DFT results

Within PET-OMat-S (machine-learned potential), orthorhombic Ag₆NiRh₂Au₃ (#65) is found to have a GH of 32.23 GPa, an E_VRH of 88.73 GPa, an ω_max(Γ) of the simulation cell of 189.2 cm^-1, a ΔE_mix vs. P4/mmm Ag₂NiAu and P4/mmm Ag₂RhAu of 3.533 meV per atom, a Poisson's ratio (Voigt–Reuss–Hill average) of 0.376 and a longitudinal sound velocity vl (polycrystalline) of 3.603 km s⁻¹.
rhombohedral Ti₇Ni₆ (#166) was studied in MEAM (force field), where its GH equals 44.80 GPa, its E_VRH equals 121.1 GPa, its elastic stiffness coefficient c11 equals 231.0 GPa, its elastic stiffness coefficient c12 equals 97.63 GPa, its elastic stiffness coefficient c13 equals 92.12 GPa and its elastic stiffness coefficient c33 equals 203.7 GPa.
Ba2UCoO6 (Fm-3m) was studied in DFT (PBEsol), where its GH equals 52.29 GPa, its E_VRH equals 138.4 GPa, its elastic stiffness coefficient c11 equals 196.1 GPa, its elastic stiffness coefficient c12 equals 97.66 GPa, its elastic stiffness coefficient c44 equals 54.47 GPa and its maximum local spin moment equals 2.407 μ_B.
Within DFT (PBEsol), lime (CaO) is found to have a GH of 80.21 GPa, an E_VRH of 195.5 GPa, an elastic stiffness coefficient c11 of 228.5 GPa, an elastic stiffness coefficient c12 of 59.27 GPa, an elastic stiffness coefficient c44 of 77.41 GPa and a Poisson's ratio (Voigt–Reuss–Hill average) of 0.218. In experiments on CaO (Fm-3m), the shear modulus is 74 GPa (single crystal, 273 K), the Young's modulus is 181 GPa (polycrystal, 273 K), the C11 is 221.89 GPa (rock salt, 298 K, sound velocities), the C12 is 62 GPa, the C44 is 80.03 GPa (single crystal, 300 K, resonant ultrasound spectroscopy) and the Poisson's ratio is 0.21 (300 K, isotropic average from elastic moduli).